Computed values

Crystal & Symmetry & System & Theory & Volume [Å³ per atom] \\
\hline
L12 Ni3Pt & - & under biaxial strain of -1% in the (110) plane & PBEsol & 12 \\
CN2Nb3Ru & Immm, no. 71 & - & r2SCAN & 12 \\